Compound, Case, Functional, Remark, Result
"Si(100)-(2×1), with one NH2 and one H on each dimer, and every NH2 on the same side of the row", "Cl atom (bonded to Si; one of 2 alike) of intact adsorbed SiHCl3, coverage 0.85 per nm²", r2SCAN+rVV10, -, bond length Cl-Si 2.07 Å; height above the adsorbate-free surface's top heavy atom 2.3 Å
"bare NiSi(010), in the setting Pnma, whose b is the shortest axis", "Cl atom (bonded to Si of the surface; one of 2 alike) of reacted SOCl2 (split into OS (on Ni and Si) and 2 × Cl (on Si)), coverage 0.89 per nm²", r2SCAN+rVV10, "the thin slab distorts; the surface is metastable, as it has a lower form; other products may be lower", bond length Cl-Si (to the surface) 2.07 Å; height above the adsorbate-free surface's top heavy atom 2.1 Å
"(2×2)-O/Ru(0001) (0.25 ML, hcp hollow)", "Cl atom (in Cl2Si; bonded to Si) of reacted SiCl4 (split into Cl2Si (on O and Ru) and 2 × Cl (on Ru)), coverage 0.99 per nm²", r2SCAN+rVV10, other products may be lower, bond length Cl-Si 2.04 Å; height above the adsorbate-free surface's top heavy atom 2.6 Å
amorphous SiO2 with a surface OH density of 4.1 nm⁻², "Cl atom (in Cl4Si2; bonded to Si; one of 4 alike) of the adsorbed product of the step O-H* + O-Si(SiCl3)Cl2* → (O)2Si(SiCl3)Cl* + HCl (earlier: Si2Cl6 binds at O-H and loses Cl as HCl; SiCl3 = trichlorosilyl), coverage 0.69 per nm²", r2SCAN+rVV10, "one small patch, and a learned potential made the glass; the surface is metastable, as it has a lower form; the product may have lower forms", bond length Cl-Si 2.04 Å; height above the adsorbate-free surface's top heavy atom 2.2 Å
amorphous InGaZnO4 with 6.9 OH per nm², "Cl atom (in Cl3Si; bonded to Si; one of 3 alike) of reacted SiCl4 (split into Cl3Si (on O) and Cl (on Ga)), coverage 0.86 per nm²", r2SCAN+rVV10, "one small patch, and a learned potential made the glass; the surface is metastable, as it has a lower form; other products may be lower", bond length Cl-Si 2.06 Å; height above the adsorbate-free surface's top heavy atom 1.2 Å